Calculated properties

compound  symmetry  theory  result
Ti3GaN  P4/mbm  r2SCAN  electric field gradient Vzz at Ga 4.98 ×10²¹ V/m²; EFG asymmetry (Ga) 0.76; Ga quadrupolar coupling constant CQ (absolute value) 20.6 MHz; highest NQR transition frequency for Ga 11.2 MHz; electric field gradient Vzz at N 1.92 ×10²¹ V/m²; EFG asymmetry (N) 0.00
monoclinic C₁₂H₂AgCl₂N₄  P2/c  r²SCAN+rVV10  electric field gradient Vzz at Ag 6.40 ×10²¹ V/m²; EFG asymmetry (Ag) 0.80; electric field gradient Vzz at H 2.82 ×10²¹ V/m²; EFG asymmetry (H) 0.10; H quadrupolar coupling constant CQ (absolute value) 0.195 MHz; highest NQR transition frequency for H 0.151 MHz
monoclinic Na₃Li₃CrBr₈  C2/m  r²SCAN+U+rVV10  electric field gradient Vzz at Cr -8.17 ×10²¹ V/m²; EFG asymmetry (Cr) 0.05; Cr quadrupolar coupling constant CQ (absolute value) 29.6 MHz; highest NQR transition frequency for Cr 14.8 MHz
Hf2TaPt9  P4/mmm  r2SCAN  electric field gradient Vzz at Hf -0.17 ×10²¹ V/m²; EFG asymmetry (Hf) 0.00; Hf quadrupolar coupling constant CQ (absolute value) 13.9 MHz; highest NQR transition frequency for Hf 2.98 MHz; electric field gradient Vzz at Ta 6.59 ×10²¹ V/m²; EFG asymmetry (Ta) 0.00
rhombohedral Cs₄MnBr₆  R3̄c  r²SCAN+U+rVV10  electric field gradient Vzz at Mn -0.03 ×10²¹ V/m²; EFG asymmetry (Mn) 0.00; Mn quadrupolar coupling constant CQ (absolute value) 0.238 MHz; highest NQR transition frequency for Mn 0.071 MHz; electric field gradient Vzz at Br 11.8 ×10²¹ V/m²; EFG asymmetry (Br) 0.18
orthorhombic SrPtGe₂  Cmcm  r2SCAN  electric field gradient Vzz at Sr 2.29 ×10²¹ V/m²; EFG asymmetry (Sr) 0.20; Sr quadrupolar coupling constant CQ (absolute value) 16.9 MHz; highest NQR transition frequency for Sr 2.80 MHz
cubic CsAg₃HfS₄  P4̄3m  r²SCAN+rVV10  electric field gradient Vzz at Cs 0.00 ×10²¹ V/m²; electric field gradient Vzz at Ag -4.36 ×10²¹ V/m²; EFG asymmetry (Ag) 0.00; electric field gradient Vzz at Hf 0.00 ×10²¹ V/m²; electric field gradient Vzz at S -6.76 ×10²¹ V/m²; EFG asymmetry (S) 0.00
triclinic Li₃Cr₂(PO₄)₂F₂  P1̄  r²SCAN+U  electric field gradient Vzz at P -0.71 ×10²¹ V/m²; EFG asymmetry (P) 0.43; electric field gradient Vzz at F 7.56 ×10²¹ V/m²; EFG asymmetry (F) 0.51
tetragonal C₉H₈N₂S  P4₃  r²SCAN+rVV10  electric field gradient Vzz at S 17.1 ×10²¹ V/m²; EFG asymmetry (S) 0.75; S quadrupolar coupling constant CQ (absolute value) 28.6 MHz; highest NQR transition frequency for S 15.6 MHz
orthorhombic VMo₃P₂  Immm  r2SCAN  electric field gradient Vzz at V -2.86 ×10²¹ V/m²; EFG asymmetry (V) 0.24; V quadrupolar coupling constant CQ (absolute value) 3.59 MHz; highest NQR transition frequency for V 0.766 MHz; electric field gradient Vzz at P 2.84 ×10²¹ V/m²; EFG asymmetry (P) 0.98
Mn2HfTe4  C2/m  r²SCAN+rVV10  electric field gradient Vzz at Mn -1.70 ×10²¹ V/m²; EFG asymmetry (Mn) 0.67; Mn quadrupolar coupling constant CQ (absolute value) 13.6 MHz; highest NQR transition frequency for Mn 3.79 MHz; electric field gradient Vzz at Hf 8.42 ×10²¹ V/m²; EFG asymmetry (Hf) 0.70
orthorhombic YMg₅Rh  Cmcm  r2SCAN  electric field gradient Vzz at Y 8.03 ×10²¹ V/m²; EFG asymmetry (Y) 0.54; electric field gradient Vzz at Rh 4.74 ×10²¹ V/m²; EFG asymmetry (Rh) 0.99
orthorhombic ZrTa₅  Cmmm  r2SCAN  electric field gradient Vzz at Zr 3.84 ×10²¹ V/m²; EFG asymmetry (Zr) 0.28; Zr quadrupolar coupling constant CQ (absolute value) 16.3 MHz; highest NQR transition frequency for Zr 4.83 MHz
monoclinic NiZr₆N₃  P2₁/m  r2SCAN  electric field gradient Vzz at Ni 5.54 ×10²¹ V/m²; EFG asymmetry (Ni) 0.28; Ni quadrupolar coupling constant CQ (absolute value) 21.7 MHz; highest NQR transition frequency for Ni 11.0 MHz
monoclinic Sc₂Ti₄Sn₃C₃  C2/c  r2SCAN  electric field gradient Vzz at Sc 1.33 ×10²¹ V/m²; EFG asymmetry (Sc) 0.47; Sc quadrupolar coupling constant CQ (absolute value) 7.10 MHz; highest NQR transition frequency for Sc 1.49 MHz
monoclinic Hf₂Co  C2/m  r2SCAN  electric field gradient Vzz at Co -4.70 ×10²¹ V/m²; EFG asymmetry (Co) 0.40; Co quadrupolar coupling constant CQ (absolute value) 47.8 MHz; highest NQR transition frequency for Co 10.1 MHz
tetragonal LaPt₂GeSi  P4/nmm  r2SCAN  electric field gradient Vzz at La 5.84 ×10²¹ V/m²; EFG asymmetry (La) 0.00; La quadrupolar coupling constant CQ (absolute value) 29.1 MHz; highest NQR transition frequency for La 6.24 MHz; electric field gradient Vzz at Ge -8.08 ×10²¹ V/m²; EFG asymmetry (Ge) 0.00
tetragonal Y₂MgSn  P4/mmm  r2SCAN  electric field gradient Vzz at Y -2.21 ×10²¹ V/m²; EFG asymmetry (Y) 0.65; electric field gradient Vzz at Mg -1.50 ×10²¹ V/m²; EFG asymmetry (Mg) 0.00; Mg quadrupolar coupling constant CQ (absolute value) 7.23 MHz; highest NQR transition frequency for Mg 2.17 MHz
tetragonal BaPt₄Ga₂  P4₂/mnm  r2SCAN  electric field gradient Vzz at Ba 4.44 ×10²¹ V/m²; EFG asymmetry (Ba) 0.77; Ba quadrupolar coupling constant CQ (absolute value) 25.3 MHz; highest NQR transition frequency for Ba 13.9 MHz; electric field gradient Vzz at Ga 10.6 ×10²¹ V/m²; EFG asymmetry (Ga) 0.29
rhombohedral CoTiF₆  R3̄  r²SCAN+U  electric field gradient Vzz at Co 9.03 ×10²¹ V/m²; EFG asymmetry (Co) 0.00; Co quadrupolar coupling constant CQ (absolute value) 91.7 MHz; highest NQR transition frequency for Co 19.7 MHz; electric field gradient Vzz at Ti -0.26 ×10²¹ V/m²; EFG asymmetry (Ti) 0.03
Ti5Ge3  P63/mcm  r2SCAN  electric field gradient Vzz at Ge 7.75 ×10²¹ V/m²; EFG asymmetry (Ge) 0.69; Ge quadrupolar coupling constant CQ (absolute value) 36.7 MHz; highest NQR transition frequency for Ge 5.88 MHz
orthorhombic AgZnF₃  Cmcm  r2SCAN  electric field gradient Vzz at Ag 6.52 ×10²¹ V/m²; EFG asymmetry (Ag) 0.88; electric field gradient Vzz at Zn -1.73 ×10²¹ V/m²; EFG asymmetry (Zn) 0.29; Zn quadrupolar coupling constant CQ (absolute value) 5.10 MHz; highest NQR transition frequency for Zn 1.51 MHz
Fe2Ni2Pd2Pt  C2/m  r2SCAN  electric field gradient Vzz at Fe -1.22 ×10²¹ V/m²; EFG asymmetry (Fe) 0.76; electric field gradient Vzz at Ni -3.86 ×10²¹ V/m²; EFG asymmetry (Ni) 0.09; Ni quadrupolar coupling constant CQ (absolute value) 15.1 MHz; highest NQR transition frequency for Ni 7.57 MHz
ScZnIn  Imm2  r2SCAN  electric field gradient Vzz at Zn 2.22 ×10²¹ V/m²; EFG asymmetry (Zn) 0.12; Zn quadrupolar coupling constant CQ (absolute value) 6.54 MHz; highest NQR transition frequency for Zn 1.96 MHz; electric field gradient Vzz at In 11.7 ×10²¹ V/m²; EFG asymmetry (In) 0.05